DFT results

r2SCAN meta-GGA predicts that chalcopyrite AgAlTe₂ ((110) biaxial strain, ε = -1.6%) has a strain-induced change in total energy of 3.782 meV/atom and a mean in-plane normal stress in the tension-positive convention of -1.233 GPa. PET-MAD-S 1.6 (machine-learned potential) gives Ba₂CaNbO₆ in C2/m, monoclinic (-1.5% [100] uniaxial strain) a strain-induced change in total energy of 1.569 meV/atom and a uniaxial stress σ (positive in tension) of -2.181 GPa. SevenNet-l3i5 (machine-learned potential) gives Y₂CrN in R3̄m, rhombohedral ((0001) biaxial strain, ε = +1.5%) a strain-induced change in total energy of 3.186 meV/atom and a mean in-plane normal stress in the tension-positive convention of 1.635 GPa. PET-OMat-S (machine-learned potential) gives GaAl₆P₄As₃ in R3m, rhombohedral ((112̄0) biaxial strain, ε = -1%) a strain-induced change in total energy of 2.292 meV/atom and a mean in-plane normal stress in the tension-positive convention of -1.637 GPa. MACE-MPA-0 (machine-learned potential) predicts that Ir₂RhAl₃ in Cmmm, orthorhombic ((001) biaxial strain, ε = +2%) has a strain-induced change in total energy of 11.42 meV/atom and a mean in-plane normal stress in the tension-positive convention of 6.666 GPa. PET-OMat-S (machine-learned potential) predicts that CdInAlSe₃Te in P1, triclinic (+2.4% [100] uniaxial strain) has a strain-induced change in total energy of 1.453 meV/atom and a uniaxial stress σ (positive in tension) of 0.646 GPa. PET-OMat-S (machine-learned potential) gives zinc-blende CdTe in F-43m (+4.5% uniaxial strain along [110]) a strain-induced change in total energy of 8.297 meV/atom and a uniaxial stress σ (positive in tension) of 1.620 GPa. r2SCAN+D3(BJ) predicts that HfPt₂Se₅Te in P3m1, trigonal ((0001) biaxial strain, ε = -0.8%) has a strain-induced change in total energy of 1.353 meV/atom and a mean in-plane normal stress in the tension-positive convention of -1.202 GPa. MACE-MPA-0 (machine-learned potential) gives SrHfO₃ in Cmcm, orthorhombic (+3% (010) biaxial strain, out-of-plane dimension fixed) a strain-induced change in total energy of 26.59 meV/atom and a mean in-plane normal stress in the tension-positive convention of 9.576 GPa. PET-OMat-S (machine-learned potential) predicts that chalcopyrite BeSiN₂ ((100) biaxial strain, ε = +1.5%) has a strain-induced change in total energy of 4.754 meV/atom and a mean in-plane normal stress in the tension-positive convention of 5.891 GPa. rigid-ion Morse (force field) gives rutile SnO2 in P42/mnm (+3.6% biaxial strain in the (110) plane, other dimensions held) a strain-induced change in total energy of 48.21 meV/atom and a mean in-plane normal stress in the tension-positive convention of 16.32 GPa. r2SCAN meta-GGA gives α-ZnP2 in P43212 (-1.5% uniaxial strain along [001]) a strain-induced change in total energy of 1.498 meV/atom and a uniaxial stress σ (positive in tension) of -1.618 GPa.